Simulation summary

Formula & Case & Method & Remark & Result \\
\hline
gas-phase dissociation MoMeCl2 → MoMeCl + Cl & - & CCSD(T)//ωB97X-D3(BJ) & not checked against measurements & bond dissociation energy at 0 K 4.06 eV \\
interstitial O in amorphous In-Zn oxide (In:Zn = 1:3) & at a site where it rests at charge 0 as a peroxide ion, with O bonded to Zn at 1.94 Å, In at 2.17 Å, and O bonded to Zn at 1.98 Å, In at 2.24 Å, In at 2.63 Å & DFT-r2SCAN & a learned potential made the glass; not checked against measurements, and a related check on crystals missed; one site in one model; includes a lasting rearrangement of the glass & transition level above valence band (0/-2) 0.49 eV \\
reaction NbI(g) → Nb(g) + I(g) & - & B2GP-PLYP-D3(BJ)//ωB97X-D3(BJ) & not checked against measurements; includes a large, rough spin-orbit shift & bond dissociation energy at 0 K 3.36 eV \\
dissociation of adsorbed SiHOC(CH3)(CHC(CH3)(O)) into adsorbed SiOC(CH3)(CHC(CH3)(O)) and an adsorbed H atom on the (111) surface of Cu & - & rev-vdW-DF2 & this method missed its lab check & activation barrier from the adsorbed reactant 0.59 eV \\
In-Ga-Zn oxide (amorphous, 5:1:6 metal atomic ratio) & O atom (bonded to 3 In and 1 Zn; 3.40 Å from the defect) at interstitial H (charge -1; as a hydroxyl; nearest metals Zn at 2.4 Å, Zn at 2.5 Å, Zn at 2.5 Å, Ga at 2.7 Å and In at 2.8 Å) & DFT-r2SCAN & not checked against measurements; a learned potential made the glass; it may ionize in a larger cell; metals trap two of the electrons, and in HSE06 such forms are almost never as stable as charge +1; includes a lasting rearrangement of the glass; without the cell's charged background, about 0.2 eV higher per unit of positive charge; with the core hole its sign may differ & initial-state O 1s binding-energy shift (relative to its element's mean in the defect-free film) -0.37 eV; initial-state O 1s binding-energy shift (relative to the same atom without the defect) -0.73 eV \\
AlN(10-10), with one OH on each top Al and one H on each top N, after adsorbing 1.1 HF per nm² & 0.93 nm² slab cell & r2SCAN+rVV10 & a rebuilt layer, which a real surface needn't reach; the starting surface has a lower form & mean Bader charge before the modification (surface Al bonded to 1 F of the added atoms) 2.52 e; mean Bader charge after the modification (surface Al bonded to 1 F of the added atoms) 2.53 e; mean length of the intact back bonds to N before the modification (surface Al bonded to 1 F of the added atoms) 1.893 Å; mean length of the intact back bonds to N after the modification (surface Al bonded to 1 F of the added atoms) 1.884 Å \\
amorphous In-Zn oxide (In:Zn = 1:2) & O atom (bonded to 1 In and 3 Zn; 3.42 Å from the defect) at an O vacancy holding two H (charge 0; as two H on metals; the missing O was bonded to 4 In; nearest metals In at 2.3 Å, In at 2.6 Å, In at 2.6 Å, In at 2.8 Å and Zn at 3.0 Å) & HSE06 on r2SCAN geometries & such values missed their lab check; a learned potential made the glass & quadrupole coupling C_Q of ¹⁷O 1.77 MHz \\
amorphous InGaZnO4 with a low mass density of 4.75 g cm⁻³ & O atom (bonded to 3 In at 2.07 to 2.08 Å), quenched sample no. 5, free of defects & r2SCAN with semicore states & such values missed their lab check; a learned potential made the glass & quadrupole coupling C_Q of ¹⁷O 3.61 MHz \\